We ran r2SCAN+rVV10//rev-vdW-DF2 on the reaction Ni(iPr-amd)2* → Ni(iPr-amd)* + iPr-amd* on Ni/Si-terminated NiSi(111) precovered with 1.3 N(CH3)2 per nm² (1.54 nm² cell, iPr-amd: N,N'-diisopropylacetamidinate) (remark: the same calculation in rev-vdW-DF2 missed its lab check on clean surfaces' barriers; the layer rearranges into a higher form than its reference, and a lower one may exist; the surface itself rearranges; DFT didn't follow the whole path) and found that its activation barrier relative to the adsorbed reactant is 0.66 eV.

We ran optB88-vdW//rev-vdW-DF2 on the reaction AlH(CH3)2* → Al(CH3)2* + H* on Al/Ni-terminated NiAl(110) precovered with 3.0 Me-amd per nm² (1.64 nm² cell, Me-amd: N,N'-dimethylacetamidinate) (remark: the same calculation in rev-vdW-DF2 missed its lab check on clean surfaces' barriers) and found that its activation barrier relative to the adsorbed reactant is 0.02 eV, its transition-state energy relative to the separately adsorbed products is 0.65 eV and its transition-state energy referenced to the vapour-phase reactant is -0.89 eV.

We ran rev-vdW-DF2 on the reaction TiCl4* → TiCl3* + Cl* on Al-terminated γ-TiAl(110) precovered with 8.8 H per nm² (periodic surface cell of 1.37 square nanometres) (remark: this method missed its lab check on clean surfaces' barriers) and found that its activation barrier relative to the adsorbed reactant is 0.48 eV, its transition-state energy referenced to the vapour-phase reactant is -1.93 eV and its ΔΔE_TS (covered − clean, each vs. gas phase) is -0.07 eV.

We ran r2SCAN+rVV10//rev-vdW-DF2 on AlHCl* dissociating to AlCl* + H* on Al/Cu-terminated η2-CuAl(001) (b < c < a) (remark: the same calculation in rev-vdW-DF2 missed its lab check) and found that its activation barrier relative to the adsorbed reactant is 0.75 eV.